[HSEsol] cubic Zr2Ir6B [Fm-3m]: calculated band gap E_g = 0.00 eV
[hybrid DFT (HSE06)] trigonal YZr3C2S2 [P3m1]: calculated band gap E_g = 0.00 eV
[hybrid DFT (HSE06)] cubic TiAg2Al [Fm-3m]: calculated band gap E_g = 0.00 eV
[hybrid DFT (HSE06)] Ni7GaAs2 [I4/mmm], (100) surface, 5.4 Å film: calculated band gap E_g = 0.00 eV